r²SCAN molecular dynamics gives one impact of a neutral 15 eV Ar atom on adsorbate-free TiN(100) (normal incidence, aimed 0.1 Å from the highest atom (N), path passing 0.10 Å from N at the top and 0.10 Å from Ti 2.2 Å below the top, slab at 0 K, depth below the host's highest atom (negative above)) (remark: one trajectory, not a mean) a gain in potential energy (at 67.3 fs) of 8.76 eV, a gain in potential energy (at 81.2 fs) of 6.08 eV, a gain in potential energy (at 93.8 fs) of 4.11 eV, a gain in potential energy (at 107.2 fs) of 4.76 eV, a gain in potential energy (at 120.3 fs) of 4.83 eV and a gain in potential energy (at 161.9 fs) of 4.53 eV.

r²SCAN molecular dynamics gives one impact of a neutral 25 eV Xe atom on initially clean Si(100)-p(2×2) buckled-dimer surface with F at a coverage of 13.5 × 10¹⁴ cm⁻² (θ = 0°, aim point 0.1 Å from the topmost Si atom, impact parameters 1.30 Å to F at 0.8 Å above the top and 1.50 Å to F at 0.6 Å above the top, T = 0 K, depth positive below the host's topmost atom and negative above) (remark: one trajectory, not a mean) a gain in potential energy (at 1.3 fs) of -0.03 eV, a gain in potential energy (at 11.6 fs) of 0.10 eV, a gain in potential energy (at 22.4 fs) of 1.19 eV, a gain in potential energy (at 33.8 fs) of 4.85 eV, a gain in potential energy (at 44.3 fs) of 8.97 eV and a gain in potential energy (at 49.6 fs) of 9.90 eV.

r²SCAN molecular dynamics predicts that one impact of a neutral 25 eV Ar atom on β-Si3N4(0001) with 6.0 NH2 and 6.0 NH per nm² (incident along the normal, aimed at a point 0.1 Å from the highest Si atom, on a line that passes 0.52 Å from H 0.9 Å above the top and 0.98 Å from N at the top, slab at 0 K, depths below the host's highest atom, negative above it) (remark: one trajectory, not a mean) has a gain in potential energy (at 44.5 fs) of 13.85 eV, a gain in potential energy (at 46.9 fs) of 15.08 eV, a gain in potential energy (at 87.7 fs) of 14.07 eV, a gain in potential energy (at 118.4 fs) of 10.31 eV, a gain in potential energy (at 133.1 fs) of 9.09 eV and a gain in potential energy (at 163.2 fs) of 9.36 eV.

r²SCAN molecular dynamics predicts that the recoil ejection of GaCl from the surface of rearranged form of bare β-Ga2O3(010), then modified (O replaced by 2 Cl: 0.7 per nm²) (outward-normal kick to the whole GaCl group incl. shared ligands, 3 Ga-O and 1 Cl-Ga bonds to the surface, Ga 0.93 Å below the highest atom, 1.37 nm² cell, 0 K, one trajectory, 10.31 eV recoil) has a gain in potential energy (at 13.49 fs) of 1.51 eV, a gain in potential energy (at 26.52 fs) of 3.21 eV, a gain in potential energy (at 42.05 fs) of 4.27 eV, a gain in potential energy (at 62.44 fs) of 5.20 eV, a gain in potential energy (at 85.98 fs) of 6.08 eV and a gain in potential energy (at 112.21 fs) of 6.69 eV.

r²SCAN molecular dynamics gives the recoil ejection of HfF from the surface of reconstructed bare monoclinic HfO2(001) with 11.4 nm⁻² of O sites then each taken by 2 F (one trajectory at a recoil energy of 20.23 eV, collective outward-normal kick to HfF including bridging ligands, 2 Hf-O, 4 Hf-F and 1 F-Hf surface bonds, Hf 1.22 Å below the highest atom, 1.06 nm² cell, 0 K) (remark: may be off, as the trajectory didn't conserve energy well) a gain in potential energy (at 349.18 fs) of 14.59 eV and a gain in potential energy (at 391.96 fs) of 13.57 eV.

r²SCAN molecular dynamics predicts that the recoil ejection of Cl from the surface of clean Mo(100) surface after addition of 2.5 Cl/nm² (outward normal impulse on an outermost chlorine atom bound to the surface via 2 molybdenum neighbors, recoil energy 4.989 eV, one trajectory in a 0.79 nm² simulation cell at 0 K) (remark: the fragment may still share charge with the slab where its flight was stopped) has a gain in potential energy (at 10.13 fs) of 0.74 eV, a gain in potential energy (at 22.11 fs) of 1.87 eV, a gain in potential energy (at 36.32 fs) of 2.80 eV, a gain in potential energy (at 50.33 fs) of 3.37 eV and a gain in potential energy (at 70.07 fs) of 3.79 eV.

r²SCAN molecular dynamics predicts that the recoil ejection of O from the surface of clean Ru(10-10) surface after addition of 6.5 O/nm² (outward normal impulse on an outermost oxygen atom bound to the surface via 3 ruthenium neighbors, recoil energy 6.101 eV, one trajectory in a 0.92 nm² simulation cell at 0 K) has a gain in potential energy (at 6.56 fs) of 1.57 eV, a gain in potential energy (at 14.88 fs) of 3.59 eV, a gain in potential energy (at 25.95 fs) of 4.48 eV, a gain in potential energy (at 39.97 fs) of 4.96 eV and a gain in potential energy (at 62.83 fs) of 5.31 eV.

r²SCAN molecular dynamics gives the recoil ejection of WH from the surface of clean W(110) surface after addition of 28.3 H/nm² (11.28 eV outward normal kick, whole WH moiety, anchored by 10 W-W and 4 W-H back-bonds, W 1.73 Å below the highest atom, 0.85 nm² cell, 0 K, 1 trajectory) a gain in potential energy (at 16.19 fs) of 1.12 eV, a gain in potential energy (at 31.8 fs) of 2.60 eV, a gain in potential energy (at 50.73 fs) of 4.43 eV, a gain in potential energy (at 71.3 fs) of 5.50 eV, a gain in potential energy (at 96.99 fs) of 6.58 eV and a gain in potential energy (at 130.39 fs) of 8.01 eV.

r²SCAN molecular dynamics predicts that the recoil ejection of C from the surface of 4H-SiC(0001) with one H on each top Si atom (C atom 2.10 Å below the topmost atom, with 4 C-Si bonds to the surface, 19.71 eV recoil along the outward surface normal, 0.98 nm² cell, 0 K, single trajectory) has a gain in potential energy (at 3.08 fs) of 2.03 eV, a gain in potential energy (at 6.42 fs) of 4.78 eV, a gain in potential energy (at 9.5 fs) of 7.03 eV, a gain in potential energy (at 13.89 fs) of 9.49 eV, a gain in potential energy (at 18.87 fs) of 12.12 eV and a gain in potential energy (at 25.56 fs) of 14.71 eV.

r²SCAN molecular dynamics predicts that the recoil ejection of F from the surface of initially bare cubic TaN(100), then modified (N replaced by 3 F: 1.3 per nm²) (outermost F atom with 1 F-Ta bond to the surface, 6.3 eV recoil along the outward surface normal, 0.77 nm² cell, 0 K, single trajectory) (remark: the fragment may still share charge with the slab where its flight was stopped) has a gain in potential energy (at 7.01 fs) of 1.37 eV, a gain in potential energy (at 15.27 fs) of 2.90 eV, a gain in potential energy (at 23.46 fs) of 3.78 eV, a gain in potential energy (at 34.96 fs) of 4.37 eV and a gain in potential energy (at 47.8 fs) of 4.65 eV.

r²SCAN molecular dynamics predicts that the recoil ejection of OH from the surface of monoclinic ZrO2(001) hydroxylated with 7.5 bridging OH/nm² (individual trajectory after a 7.275 eV surface-normal kick toward the vacuum on OH as a whole, linked to the slab by 2 O–Zr bonds, its O located 0.48 Å below the uppermost atom, 1.07 nm² cell at 0 K) has a gain in potential energy (at 62.1 fs) of 5.44 eV.

r²SCAN molecular dynamics predicts that the recoil ejection of AlO from the surface of clean Al(111) surface after addition of 1.2 O/nm² (outward normal recoil on the AlO moiety as a whole, bridging ligands shared with neighbours included, surface coordination 9 Al-Al/2 O-Al, Al 0.76 Å down from the highest atom, 0.83 nm² surface cell, 0 K, 11.1 eV, one trajectory) has a gain in potential energy (at 65.92 fs) of 5.65 eV, a gain in potential energy (at 79.43 fs) of 5.95 eV, a gain in potential energy (at 97.04 fs) of 6.69 eV and a gain in potential energy (at 114.08 fs) of 7.05 eV.